First-principles data

| Compound | System | Functional | Remark | ΔE‡ relative to the adsorbed reactants [eV] |
|---|---|---|---|---|
| amorphous SiO₂ with a surface Si-CH₃ density of 4.1 nm⁻² | etch step (*O)2Si(CH3)2 + HF(g) + H2O(g) → (*O)2SiF(CH3) + CH4(g) + H2O(g) (HF replacing CH3, with H2O as the proton's relay), at the Si that starts bonded to O at 1.64, O at 1.65, C at 1.84 and C at 1.85 Å, whose 1.85 Å bond breaks, 1.45 nm² cell | r2SCAN+rVV10 | this method missed its lab check on barriers; may include the release of crowding strain; one patch of a glass that a learned potential made; one site of one small amorphous model | 2.06 |